{"compound": "Si", "system": "interstitial Y, charge +1, spin 1, about C3v symmetry, nucleus: Si with 4 Si at 2.35 to 2.36 Å, 5.99 Å from the atom with the most spin, mean of 3 alike", "method": "DFT-HSE06", "remark": "the ground state is unsure", "site spin magnetisation (Voronoi-cell integration) [electrons]": 0.007, "l = 0 projected spin population in the atom's PAW sphere [electrons]": 0.002, "atomic p spin population ρp (PAW sphere) [electrons]": 0.001}
{"compound": "4H-SiC", "space_group": "P63mc", "system": "Si on C's site next to a vacancy of C, 4H polytype, charge -1, spin 1/2, on the quasi-cubic site of C and the quasi-cubic site of C, about C1 symmetry, nucleus: Si with 4 C at 1.89 to 1.90 Å, 6.07 Å from the atom with the most spin", "method": "DFT-HSE06", "site spin magnetisation (Voronoi-cell integration) [electrons]": 0.021, "l = 0 projected spin population in the atom's PAW sphere [electrons]": 0.003, "atomic p spin population ρp (PAW sphere) [electrons]": 0.007, "atomic d spin population ρd (PAW sphere) [electrons]": 0.002}
{"compound": "α-Al2O3", "space_group": "R-3c", "system": "N on O's site next to N on O's site, charge -1, spin 1/2, about C1 symmetry, nucleus: Al with 5 O at 1.87 to 2.01 Å and 1 N at 1.98 Å, 1.98 Å from the atom with the most spin", "method": "PBEsol on HSE06 geometries", "site spin magnetisation (Voronoi-cell integration) [electrons]": 0.009}
{"compound": "Hf1 O4 Zr1", "space_group": "Pc", "system": "missing O atom neighboring a missing Zr atom, polar orthorhombic phase, Hf and Zr in alternate (001) planes, charge -1, spin 1/2, on the O site with 1 Hf and 2 Zr at a mean 2.11 Å, about C1 symmetry, nucleus: Hf with 7 O at 2.09 to 2.23 Å, 2.09 Å from the atom with the most spin", "method": "DFT-HSE06", "remark": "this charge is never the stable one", "site spin magnetisation (Voronoi-cell integration) [electrons]": -0.006, "atomic d spin population ρd (PAW sphere) [electrons]": -0.007}